First-principles data

1. amorphous TiO2 with 4.1×10¹⁴ OH/cm², reaction O-H* + Ru(EtCp)2 → O-Ru(EtCp)* + EtCpH (Ru(EtCp)2 = bis(ethylcyclopentadienyl)ruthenium) at a full inhibitor layer of 3-hexyne (bound by hexyne + H* → C6H11*; 2.7 per nm²), less one molecule per cell,, 1.46 nm² supercell, gas pressure 10 Pa: transition-state theory on rev-vdW-DF2//r²SCAN+rVV10 (remark: not checked against measurements; an unconfirmed saddle; one patch of a glass that a learned potential made; the separated products may be too high; with estimated vibrations) log10 of the site-normalized net reaction rate in s⁻¹ at 150 °C, with competing channels neglected -17.1, log10 of the site-normalized net reaction rate in s⁻¹ at 250 °C, with competing channels neglected -14.1, log10 of the site-normalized net reaction rate in s⁻¹ at 350 °C, with competing channels neglected -12.1
2. amorphous HfO2 with 6.7 OH per nm², reaction [C2H5O]* + HfCl4 → Cl* + [C2H5O]HfCl3 at a full inhibitor layer of ethanol (bound by EtOH + OH* → C2H5O* + H2O; 5.9 per nm²), 1.19 nm² cell, gas at 10 Pa: transition-state theory on rev-vdW-DF2//r²SCAN+rVV10 (remark: not checked against measurements; from a constrained structure, not a true saddle; in the adsorbed product the ligand only bridges to the surface; one patch of a glass that a learned potential made; the top may be a constrained point on the way into the layer; with estimated vibrations) log10 of the site-normalized net reaction rate in s⁻¹ at 150 °C, with competing channels neglected -4.0, log10 of the site-normalized net reaction rate in s⁻¹ at 250 °C, with competing channels neglected -3.3, log10 of the site-normalized net reaction rate in s⁻¹ at 350 °C, with competing channels neglected -2.9
3. amorphous SiO2 with 4.1×10¹⁴ OH/cm², reaction O-H* + RuO4 → O-RuO3(OH)* at a full inhibitor layer of benzotriazole (bound by benzotriazole + OH* → C6H4N3* + H2O; 2.1 per nm²), less one molecule per cell,, 1.45 nm² supercell, gas pressure 10 Pa: transition-state theory on HSE06-D3(BJ)//r²SCAN+rVV10 (remark: not checked against measurements; one patch of a glass that a learned potential made; the product can fall back, so it assumes a further step that takes 1 s; the reference layer relaxed to a lower form; the slab has a lower form; with estimated vibrations) log10 of the site-normalized net reaction rate in s⁻¹ at 150 °C, with competing channels neglected -22.6, log10 of the site-normalized net reaction rate in s⁻¹ at 250 °C, with competing channels neglected -20.6, log10 of the site-normalized net reaction rate in s⁻¹ at 350 °C, with competing channels neglected -19.2
4. NH2/NH-terminated amorphous Si3N4 (4.3 NH2/nm², 4.3 NH/nm²), reaction N-H* + RuCp2 → N-Ru(C5H5)* + CpH (RuCp2 = bis(cyclopentadienyl)ruthenium) at a full inhibitor layer of acetic acid (bound by AcOH + NH2* → C2H3O2* + NH3; 4.3 per nm²), less one molecule per cell,, 1.16 nm² supercell, gas pressure 10 Pa: transition-state theory on r²SCAN+rVV10 (remark: not checked against measurements; its edge-sharing tetrahedra may be unusually reactive; one patch of a glass that a learned potential made; the slab has a lower form; with estimated vibrations) log10 of the site-normalized net reaction rate in s⁻¹ at 150 °C, with competing channels neglected -30.4, log10 of the site-normalized net reaction rate in s⁻¹ at 250 °C, with competing channels neglected -24.7, log10 of the site-normalized net reaction rate in s⁻¹ at 350 °C, with competing channels neglected -20.8
5. clean Ru(0001), reaction RuO4 → RuO3* + O* at a full inhibitor layer of 3-hexyne (bound by hexyne → C6H9* + ½ H2; 3.2 per nm²), 1.57 nm² supercell, gas pressure 10 Pa: transition-state theory on rev-vdW-DF2//r²SCAN+rVV10 (remark: not checked against measurements; from a constrained structure, not a true saddle; its electronic state is in doubt; the adsorbed precursor is ionized, so this holds only at about one per cell; the top may be a constrained point on the way into the layer; with estimated vibrations) log10 of the site-normalized net reaction rate in s⁻¹ at 150 °C, with competing channels neglected 4.3, log10 of the site-normalized net reaction rate in s⁻¹ at 250 °C, with competing channels neglected 4.2, log10 of the site-normalized net reaction rate in s⁻¹ at 350 °C, with competing channels neglected 4.0
6. clean W(110), reaction Mo(cht)(CO)3 → Mo(cht)(CO)2* + CO* (Mo(cht)(CO)3 = tricarbonyl(cycloheptatriene)molybdenum) at a full inhibitor layer of 3-hexyne (bound by hexyne → C6H9* + ½ H2; 3.4 per nm²), less one molecule per cell,, 1.48 nm² supercell, gas pressure 10 Pa: transition-state theory on optB88-vdW//r²SCAN+rVV10 (remark: not checked against measurements; a spectator ligand has slipped on or left its metal; from a constrained structure, not a true saddle; the rate leaves out the wait in a deeper state, so may be far too fast; the top may be a constrained point on the way into the layer; with estimated vibrations) log10 of the site-normalized net reaction rate in s⁻¹ at 150 °C, with competing channels neglected 0.0, log10 of the site-normalized net reaction rate in s⁻¹ at 250 °C, with competing channels neglected -0.9, log10 of the site-normalized net reaction rate in s⁻¹ at 350 °C, with competing channels neglected -1.5
7. hydroxylated monoclinic ZrO2(-111), with 4.5 bridging OH per nm², reaction [C5H7O2]* + Hf(NMe2)4 → NMe2* + [C5H7O2]Hf(NMe2)3* (Hf(NMe2)4 = tetrakis(dimethylamido)hafnium) at a full inhibitor layer of acetylacetone (enol) (bound by Hacac + OH* → C5H7O2* + H2O; 3.0 per nm²), 1.33 nm² cell, gas at 10 Pa: transition-state theory on ωB97M-V//r²SCAN+rVV10 (remark: not checked against measurements; from a constrained structure, not a true saddle; the final products' energy is unknown; with estimated vibrations) log10 of the site-normalized net reaction rate in s⁻¹ at 150 °C, with competing channels neglected -47.1, log10 of the site-normalized net reaction rate in s⁻¹ at 250 °C, with competing channels neglected -39.6, log10 of the site-normalized net reaction rate in s⁻¹ at 350 °C, with competing channels neglected -34.6
8. amorphous Ta2O5 with 4.7×10¹⁴ OH/cm², reaction O-H* + HfI4 → O-HfI3* + HI, 1.27 nm² supercell, gas pressure 10 Pa: transition-state theory on r²SCAN+rVV10 (remark: this method missed its lab check on sticking probabilities; includes a surface proton's move; one patch of a glass that a learned potential made; the slab has a lower form) log10 of the site-normalized net reaction rate in s⁻¹ at 150 °C, with competing channels neglected 2.8, log10 of the site-normalized net reaction rate in s⁻¹ at 250 °C, with competing channels neglected 3.8, log10 of the site-normalized net reaction rate in s⁻¹ at 350 °C, with competing channels neglected 3.9, log10 of the site-normalized net reaction rate in s⁻¹ at 450 °C, with competing channels neglected 3.9
9. clean Cu(111), reaction C4H9S* → C4H8 + SH* at a full inhibitor layer of butanethiol (bound by BuSH → C4H9S* + ½ H2; 6.1 per nm²), lateral cell area: 1.48 nm²: transition-state theory on optB88-vdW//r²SCAN+rVV10 (remark: r2SCAN+rVV10 missed its lab check on layers' densities and losses; a higher saddle may lie on the way; its electronic state is in doubt; with estimated vibrations) log10 of the site-normalized net reaction rate in s⁻¹ at 150 °C, with competing channels neglected -10.8, log10 of the site-normalized net reaction rate in s⁻¹ at 250 °C, with competing channels neglected -6.3, log10 of the site-normalized net reaction rate in s⁻¹ at 350 °C, with competing channels neglected -3.2, log10 of the site-normalized net reaction rate in s⁻¹ at 450 °C, with competing channels neglected -0.9
10. amorphous Al2O3 with 7.2×10¹⁴ OH/cm², reaction O-H* + MoO2Cl2 → O-MoO2Cl* + HCl at a full inhibitor layer of methanesulfonic acid (bound by MeSO3H + OH* → CH3SO3* + H2O; 3.6 per nm²), 1.11 nm² supercell, gas pressure 10 Pa: transition-state theory on r²SCAN+rVV10 (remark: not checked against measurements; one patch of a glass that a learned potential made; the slab has a lower form; with estimated vibrations) log10 of the site-normalized net reaction rate in s⁻¹ at 250 °C, with competing channels neglected -11.0, log10 of the site-normalized net reaction rate in s⁻¹ at 400 °C, with competing channels neglected -8.6, log10 of the site-normalized net reaction rate in s⁻¹ at 550 °C, with competing channels neglected -7.1
11. Si(100)-2×1:H, with a single H on every dimer atom, reaction Si-H* + Ru(tmm)(CO)3 → Si-Ru(CO)3(tmm·H)* (Ru(tmm)(CO)3 = tricarbonyl(trimethylenemethane)ruthenium) at a full inhibitor layer of butylphosphonic acid (bound by BuPO3H2 + H* → PC4H10O3* + H2; 5.1 per nm²), 1.18 nm² supercell, gas pressure 10 Pa: transition-state theory on r²SCAN+rVV10 (remark: not checked against measurements; a surface atom is drawn up, over an unknown barrier; from a constrained structure, not a true saddle; its electronic state is in doubt; other bonds change too; the final products' energy is unknown; with estimated vibrations) log10 of the site-normalized net reaction rate in s⁻¹ at 150 °C, with competing channels neglected -69.1, log10 of the site-normalized net reaction rate in s⁻¹ at 250 °C, with competing channels neglected -55.8, log10 of the site-normalized net reaction rate in s⁻¹ at 350 °C, with competing channels neglected -46.7
12. bare TiN(100), reaction Mo(C6H6)2 → C12H11Mo* + H* (by C-H scission, on the surface's metal atoms), 1.16 nm² cell, gas at 10 Pa: transition-state theory on r²SCAN+rVV10 (remark: this method missed its lab check on sticking probabilities; a structure isn't fully relaxed) log10 of the site-normalized net reaction rate in s⁻¹ at 150 °C, with competing channels neglected -3.0, log10 of the site-normalized net reaction rate in s⁻¹ at 250 °C, with competing channels neglected -2.4, log10 of the site-normalized net reaction rate in s⁻¹ at 350 °C, with competing channels neglected -1.9, log10 of the site-normalized net reaction rate in s⁻¹ at 450 °C, with competing channels neglected -1.6
13. clean Mo(110), reaction MoCl5 → MoCl4* + Cl* at a full inhibitor layer of pyridine (bound by pyridine → C5H4N* + ½ H2; 4.6 per nm²), less one molecule per cell,, 1.54 nm² supercell, gas pressure 10 Pa: transition-state theory on rev-vdW-DF2//r²SCAN+rVV10 (remark: not checked against measurements; an upper limit; the adsorbed precursor is ionized, so this holds only at about one per cell; with estimated vibrations) log10 of the site-normalized net reaction rate in s⁻¹ at 250 °C, with competing channels neglected 4.1, log10 of the site-normalized net reaction rate in s⁻¹ at 400 °C, with competing channels neglected 3.9, log10 of the site-normalized net reaction rate in s⁻¹ at 550 °C, with competing channels neglected 1.1
14. AlN(0001) fully covered by NH2 and NH3 in a 3:1 ratio, one per top Al site, reaction N-H* + HfCp(OMe)3 → N-Hf(C5H5)(OMe)2* + MeOH (HfCp(OMe)3 = (cyclopentadienyl)trimethoxohafnium), 1.00 nm² supercell, gas pressure 10 Pa: transition-state theory on HSE06-D3(BJ)//r²SCAN+rVV10 (remark: r2SCAN+rVV10 missed its lab check on sticking probabilities; a lower path may exist; the polar slab has an unscreened field) log10 of the site-normalized net reaction rate in s⁻¹ at 150 °C, with competing channels neglected -11.1, log10 of the site-normalized net reaction rate in s⁻¹ at 250 °C, with competing channels neglected -10.0, log10 of the site-normalized net reaction rate in s⁻¹ at 350 °C, with competing channels neglected -9.2, log10 of the site-normalized net reaction rate in s⁻¹ at 450 °C, with competing channels neglected -8.7
15. Cu2O(100) with 5.6 bridging OH/nm² (model of native copper oxide), reaction O-H* + HfCp(OMe)3 → O-Hf(OMe)3* + CpH (HfCp(OMe)3 = (cyclopentadienyl)trimethoxohafnium), 1.43 nm² supercell, gas pressure 10 Pa: transition-state theory on r²SCAN+rVV10 (remark: this method missed its lab check on sticking probabilities; with estimated vibrations) log10 of the site-normalized net reaction rate in s⁻¹ at 150 °C, with competing channels neglected 1.3, log10 of the site-normalized net reaction rate in s⁻¹ at 250 °C, with competing channels neglected 0.2, log10 of the site-normalized net reaction rate in s⁻¹ at 350 °C, with competing channels neglected -0.5, log10 of the site-normalized net reaction rate in s⁻¹ at 450 °C, with competing channels neglected -1.0
16. pristine C54-TiSi2(001), reaction SiMe3(NMe2) → SiMe3* + NMe2* (with further changes of bonds; SiMe3(NMe2) = (dimethylamino)trimethylsilane), 1.57 nm² supercell, gas pressure 10 Pa: transition-state theory on optB88-vdW//r²SCAN+rVV10 (remark: r2SCAN+rVV10 missed its lab check on sticking probabilities; includes a rearrangement of the surface; other bonds change too; the product can fall back, so it assumes a further step that takes 1 s; the slab has a lower form) log10 of the site-normalized net reaction rate in s⁻¹ at 150 °C, with competing channels neglected -2.2, log10 of the site-normalized net reaction rate in s⁻¹ at 250 °C, with competing channels neglected -2.6, log10 of the site-normalized net reaction rate in s⁻¹ at 350 °C, with competing channels neglected -4.2, log10 of the site-normalized net reaction rate in s⁻¹ at 450 °C, with competing channels neglected -5.6